First-principles data

We ran r²SCAN+D3(BJ)-ATM on Al2Mg4N7SeTa2 (Cm) (near pair) (remark: doubtful: it includes the strain energy of another functional's geometry) and found that its pair association energy (negative favors association) is 0.511 eV.